FeSeS (space group Pmn2₁, #31), (100) surface, 5.2 Å thick film / MACE-MPA-0 (machine-learned potential) / surface energy: 0.98 J/m²
Sn₂Cu₂Ag (space group C2/m, #12), (100) surface, 7.7 Å thick film / PBEsol / surface energy: 0.74 J/m²